Simulation summary

Calculations on an O atom (bonded to 1 In and 2 Ga; 2.58 Å from the defect) at an O vacancy holding two H (charge 0; as two H on metals; the missing O was bonded to 2 In, 1 Ga and 1 Zn; nearest metals In at 2.0 Å, Ga at 2.3 Å, In at 2.5 Å, Zn at 2.5 Å and Zn at 3.4 Å) in low-density amorphous InGaZnO₄ (4.75 g/cm³) with r2SCAN (remark: not checked against measurements; a learned potential made the glass; with the core hole its sign may differ) yield an initial-state ΔBE(O 1s) vs. the O mean in the defect-free film of 0.14 eV and an initial-state O 1s core-level binding energy shift relative to the same atom in the defect-free structure of 0.15 eV.